Simulation summary

VCuAl (space group P4/nmm, no. 129) by PBEsol+DMFT -> largest lasting moment of a d shell in the paramagnet 0.226 μB, largest instantaneous moment of a d shell 1.895 μB, mass enhancement of the quasiparticles 1.236
Zr2RuGe (space group P21/m, no. 11) by PBEsol+DMFT -> largest lasting moment of a d shell in the paramagnet 0.015 μB, largest instantaneous moment of a d shell 1.502 μB, mass enhancement of the quasiparticles 1.035
TaWCr2 (space group Fm-3m) by PBEsol+DMFT -> largest lasting moment of a d shell in the paramagnet 0.151 μB, largest instantaneous moment of a d shell 1.856 μB, mass enhancement of the quasiparticles 1.171
Nb2N (space group Pnnm, no. 58) by PBEsol+DMFT -> largest lasting moment of a d shell in the paramagnet 0.050 μB, largest instantaneous moment of a d shell 1.679 μB, mass enhancement of the quasiparticles 1.095
Hf3ZrPd2 (space group P4mm) by PBEsol+DMFT -> largest lasting moment of a d shell in the paramagnet 0.031 μB, largest instantaneous moment of a d shell 0.810 μB, mass enhancement of the quasiparticles 1.008
TiMoReS6 (space group Cm, no. 8), at 4.5 GPa by PBEsol+DMFT -> largest lasting moment of a d shell in the paramagnet 0.094 μB, largest instantaneous moment of a d shell 1.736 μB, mass enhancement of the quasiparticles 1.105
WC-type NbN (space group P-6m2, no. 187), +4.5% shear strain between [11-20] and [1-100] by PBEsol+DMFT -> largest lasting moment of a d shell in the paramagnet 0.067 μB, largest instantaneous moment of a d shell 1.566 μB, mass enhancement of the quasiparticles 1.069
Al3Ni2 (space group Immm, no. 71), -1% biaxial strain in the (100) plane by PBEsol+DMFT -> largest lasting moment of a d shell in the paramagnet 0.046 μB, largest instantaneous moment of a d shell 0.942 μB, mass enhancement of the quasiparticles 1.141
LaYMn2Ru2P4 (space group C222, no. 21) by PBEsol+DMFT -> largest lasting moment of a d shell in the paramagnet 0.387 μB, largest instantaneous moment of a d shell 1.939 μB, mass enhancement of the quasiparticles 1.293
TiNb2Mn3 (space group P4/mmm, no. 123) by PBEsol+DMFT -> largest lasting moment of a d shell in the paramagnet 0.246 μB, largest instantaneous moment of a d shell 1.887 μB, mass enhancement of the quasiparticles 1.362
TiAl2Si (space group I4/mmm), on the lattice of ZrAl2Si by PBEsol+DMFT -> largest lasting moment of a d shell in the paramagnet 0.163 μB, largest instantaneous moment of a d shell 1.655 μB, mass enhancement of the quasiparticles 1.124
TiBiS2 (space group P-6m2, no. 187), +5.4% shear strain between [11-20] and [0001] by PBEsol+DMFT -> largest lasting moment of a d shell in the paramagnet 0.385 μB, largest instantaneous moment of a d shell 1.558 μB, mass enhancement of the quasiparticles 1.316
MgYCo4 (space group F-43m, no. 216) by PBEsol+DMFT -> largest lasting moment of a d shell in the paramagnet 0.597 μB, largest instantaneous moment of a d shell 1.528 μB, mass enhancement of the quasiparticles 2.058
MnFeAl2 (space group P4/mmm, no. 123), +2% biaxial strain in the (100) plane, other dimensions held by PBEsol+DMFT -> largest lasting moment of a d shell in the paramagnet 2.431 μB, largest instantaneous moment of a d shell 2.864 μB
KNbO3 (space group R-3, no. 148) by PBEsol+DMFT -> largest lasting moment of a d shell in the paramagnet 0.036 μB, largest instantaneous moment of a d shell 1.359 μB
ZnNbF6 (space group P312, no. 149) by PBEsol+DMFT -> largest lasting moment of a d shell in the paramagnet 0.933 μB, largest instantaneous moment of a d shell 1.327 μB